DFT results

PBEsol on HSE06 geometries run on beta-Si3N4 (P63/m), C on Si's site next to Ti on Si's site, charge -3, spin 1/2, about C1 symmetry, nucleus: Ti with 4 N at 1.91 to 2.07 Å, part of the defect and with the most spin (remark: transition-metal guests' couplings missed their lab check; the orbital term is left out, and may be large) finished: axial component of the ⁴⁷Ti hyperfine tensor, (A∥ − a_iso)/2 = 12.9 MHz